Simulation summary

revTPSS run on (10-10)-oriented SiO2 surface (space group No. 155), 4.6 Å film finished: surface energy = 1.1 J/m² [expt.: SiO2 (quartz, P3121): surface energy = 1.03 J/m² (single crystal, (10-10) face, fracture surface energy)]
N12 run on (1 1 0)-oriented ZnAg2Sc surface (space group No. 99), 7.0 Å film (remark: doubtful: it includes the strain energy of another functional's geometry) finished: surface energy = 1.1 J/m²
hybrid DFT (HSE06) run on (1 0 0)-oriented Ta2TiGe2 surface (space group No. 127), 13.4 Å film (remark: doubtful: it includes the strain energy of another functional's geometry) finished: surface energy = 2.6 J/m²
DFT-PBEsol run on (0 1 0)-oriented IrLaCa2 surface (space group No. 62), 4.8 Å film finished: surface energy = 0.6 J/m²
PET-OMat-S (machine-learned potential) run on (1 0 0)-oriented VHf4N4 surface (space group No. 87), 10.3 Å film finished: surface energy = 1.6 J/m²
r2SCAN+SOC run on MgHfSn2 (space group R-3m), (10-10) surface, 5.7 Å film (remark: doubtful: it includes the strain energy of another functional's geometry) finished: surface energy = 0.9 J/m²
DFT-PBEsol run on (0 1 0)-oriented HfSiC2 surface (space group No. 26), 18.6 Å film finished: surface energy = 2.1 J/m²
HSE03 run on hcp Au (space group P63/mmc), (11-20) surface, 8.5 Å film (remark: doubtful: it includes the strain energy of another functional's geometry) finished: surface energy = 0.9 J/m² [expt.: Au (fcc, Fm-3m): mean surface energy = 1.4 J/m² (solid surface tension)]
DFT-PBEsol run on (1 1 0)-oriented Al5Ta4 surface (space group No. 139), 12.5 Å film finished: surface energy = 2.6 J/m²
hybrid DFT (HSE06) run on (11-20)-oriented BiSc2Te surface (space group No. 166), 6.2 Å film (remark: doubtful: it includes the strain energy of another functional's geometry) finished: surface energy = 0.8 J/m²
DFT (r2SCAN) run on (1 0 1)-oriented Ti2HfSi2 surface (space group No. 127), 7.5 Å film finished: surface energy = 2.5 J/m²
DFT (LDA) run on (11-20)-oriented AlGaAs2 surface (space group No. 164), 11.2 Å film (remark: doubtful: it includes the strain energy of another functional's geometry) finished: surface energy = 0.8 J/m²